Simulation summary

tetragonal Eu₂NF₂ (space group No. 129) was studied in r2SCAN, where its E_f equals -2.85 eV/atom.
Within r2SCAN, RbPd2As2 (space group I4/mmm) is found to have an E_f of -0.48 eV/atom.
BiCd2GaO6 (space group R3) was studied in r2SCAN, where its E_f equals -1.33 eV/atom.
Within r2SCAN, tetragonal Pt₆P (space group No. 123) is found to have an E_f of -0.20 eV/atom.
Within r2SCAN+rVV10, monoclinic PbP₂O₇ (space group No. 4) is found to have an E_f of -1.97 eV/atom.
tetragonal BaScSb (space group No. 139) was studied in PBE, where its E_f equals -0.81 eV/atom.
cubic Ni₃Be (space group No. 221) (non-spin-polarized) was studied in PBE, where its E_f equals -0.15 eV/atom.
tetragonal ThCoGe₃ (space group No. 107) was studied in r2SCAN, where its E_f equals -0.50 eV/atom.